DFT results

According to r²SCAN+rVV10, the reaction O-Ta(NMe2)4* + H2O → O-Ta(NMe2)3(OH)* + HNMe2 (co-reactant's ligand exchange; following O-H* + Ta(NMe2)5 → O-Ta(NMe2)4* + HNMe2; the grafted Ta is bonded to one O of the surface) on hydroxyl-covered (0001) face of hexagonal La2O3 with an areal density of 10.0 OH nm⁻² (1.20 nm² surface cell) has a QTAIM (Bader) charge of the reacting Ta atom at the transition state of 2.77 e, a QTAIM (Bader) charge of the reacting N atom at the transition state of -1.23 e, a QTAIM (Bader) charge of the reacting O atom at the transition state of -1.23 e and a QTAIM (Bader) charge of the reacting H atom at the transition state of 0.55 e.
At the r²SCAN+rVV10 level, the reaction O-Ta(NtBu)(NEt2)2* + H2O → O-Ta(NtBu)(NEt2)(OH)* + HNEt2 (co-reactant's ligand exchange; following O-H* + Ta(NtBu)(NEt2)3 → O-Ta(NtBu)(NEt2)2* + HNEt2; the grafted Ta is bonded to one O of the surface) on amorphous Ta2O5 with 4.7 OH per nm² (1.27 nm² cell) (remark: one patch of a glass that a learned potential made; the starting surface has a lower form) shows a QTAIM (Bader) charge of the reacting Ta atom at the transition state of 2.61 e, a QTAIM (Bader) charge of the reacting N atom at the transition state of -1.24 e, a QTAIM (Bader) charge of the reacting O atom at the transition state of -1.30 e and a QTAIM (Bader) charge of the reacting H atom at the transition state of 0.57 e.